DFT results

interstitial O at the asymmetric 53° grain boundary (12 -10 -2 3)/(-4 -6 10 13) in hcp Ru, site ranked 153 of 161 from the most stable by a learned potential, 0.77 solute atoms per nm² by DFT (r2SCAN) (remark: not checked against measurements) → binding energy relative to the solute's most stable bulk Ru site, negative when bound 0.41 eV